Computed values

## intermetallic MgTiNi₄ (space group F4̄3m, #216)
revTPSS results
mean atomic volume: 12.3 Å³/atom